Simulation summary

r²SCAN run on In-site-doped InGaZnO4 (R3m, Hf/(Hf + In) = 6.25 at.%, N_Hf = 7.7×10²⁰ cm⁻³), crystal with Ga and Zn in separate layers, periodic array of neutral dopants, at the undoped r2SCAN lattice, site symmetry 3m, no spin-orbit coupling (remark: not checked against measurements; another form is close in energy, and other methods may prefer it) finished: mean position above Ev of the Hf d level in the conduction band = 5.06 eV, bottom of the Hf d level in the conduction band, measured from the valence band maximum = 4.80 eV, highest energy of the Hf d manifold in the CB relative to the VB edge = 5.64 eV, occupancy of the Hf d level in the conduction band = 0.0 %, Hf character of the Hf d level in the conduction band = 39 %
HSE06 on r2SCAN geometries run on SnO2 (P42/mnm) with Hf on 4.17% of the Sn sites (1.1×10²¹ cm⁻³), periodic array of neutral dopants, at the undoped r2SCAN lattice, no spin-orbit coupling (remark: not checked against measurements) finished: mean position above Ev of the Hf d level in the conduction band = 6.04 eV, bottom of the Hf d level in the conduction band, measured from the valence band maximum = 6.03 eV, highest energy of the Hf d manifold in the CB relative to the VB edge = 6.06 eV, occupancy of the Hf d level in the conduction band = 0.0 %, Hf character of the Hf d level in the conduction band = 34 %